First-principles data

formula & system & functional & remark & result \\
\hline
pristine In0.5Ga0.5As(110) surface & etch step (*AsH)(*Br)2GaBr → the surface without it + GaBr3(g) (GaBr3 leaving; once the site has reacted with 3 HBr), 1.46 nm² surface cell & RPBE//r2SCAN+rVV10 & not checked against measurements; the alloy is an ordered stand-in & reaction energy (to the separated products) 0.44 eV \\
step HCl* → Cl* + H* on the Si-terminated Mo3Si(110) surface with a Cl precoverage of 8.9 nm⁻² & surface cell area 1.35 nm² & optB88-vdW//rev-vdW-DF2 & not checked against measurements; the layer rearranges into a higher form than its reference, and a lower one may exist & reaction energy (each species adsorbed separately) 0.25 eV \\
dissociation of adsorbed cyclo[C(CH2CH3)(SiCl2)CHCHCHCH] into adsorbed EtCp and adsorbed SiCl2 on Ni/Si-terminated NiSi(010), with axes b < a < c & - & optB88-vdW//rev-vdW-DF2 & not checked against measurements & reaction energy (each species adsorbed separately) -0.26 eV \\
GeSe2 in the amorphous state & reaction Se-Se + H2 → Se-H + H-Se of one molecule with one Se-Se bond, at one 2.41 Å bond picked for a low transition state, with the attacked Se bonded to 1 Ge and 1 Se, and the leaving Se to 1 Se and 1 Ge at an angle of 96° to the bond & rev-vdW-DF2 on r2SCAN+rVV10 geometries & the same calculation in r2SCAN+rVV10 missed its lab check on reaction energies; a learned potential made the glass; other bonds change too & reaction energy (from the free gas and the empty glass, negative if favourable) 0.19 eV \\
amorphous In2O3 & reaction In-O + NH3 → In-NH2 + H-O of one molecule with one In-O bond, at one 2.1 Å bond picked for a low transition state, with the attacked In bonded to 5 O, and the leaving O to 4 In at angles of 109°, 122° and 123° to the bond & r2SCAN+rVV10 & this method missed its lab check on reaction energies; a learned potential made the glass; other bonds change too; the search is unsure in glasses with a metal; includes a lasting rearrangement of the glass & reaction energy (from the free gas and the empty glass, negative if favourable) 0.61 eV \\
OH-terminated SiO2(101) (α-cristobalite, single silanols, 4.9 OH nm⁻²) & etch step (*O)2SiCl2 + HCl(g) + H2O(g) → (*O)SiCl3 + *OH + H2O(g) (HCl breaking the Si-O back bond, with H2O as the proton's relay; once the site has reacted with 1 HCl), 1.63 nm² surface cell & HSE06-D3(BJ)//r2SCAN+rVV10 & not checked against measurements & reaction energy (from the separated reactants to the separated products) 0.59 eV; reaction energy (from the separated reactants to the separated products, at the best site found) -0.02 eV; reaction energy (from the separated reactants to the adsorbed products, before desorption) 0.01 eV \\
splitting of SiClCH3* into CH3* + SiCl* on the mixed silicon/titanium-terminated Ti5Si3(0001) surface & - & RPBE//rev-vdW-DF2 & not checked against measurements; the program warned about an electronic state & reaction energy (each species adsorbed separately) 0.03 eV \\
reaction SiH2SiH2* → 2 SiH2* on Sc/Si-terminated ScSi(010) (axes c < a < b) & - & r2SCAN+rVV10//rev-vdW-DF2 & not checked against measurements & reaction energy (each species adsorbed separately) 0.05 eV \\